Calculated properties

Cleavage through a sheet of Si on N sites in the (10-10) plane of TaN (space group P-6m2) (WC-type structure, 2.95 Si per nm² or 1 per 4 primitive cells of the plane, neutral cell, cut between atomic planes 1.70 Å apart, with N outermost on one side and Ta on the other) was studied in PBEsol on rescaled r2SCAN geometries (remark: not checked against measurements; may be of another magnetic state; the guest affects this cut only indirectly), where its change in unrelaxed cleavage energy per Si atom with respect to the pristine crystal equals -1.41 eV, its critical stress σc for rigid cleavage, estimated at the r²SCAN peak-stress opening equals 55.0 GPa and its peak traction change Δσ_max/σ_max,0 relative to the pure crystal (estimated at the r²SCAN peak opening) equals -12.6 %.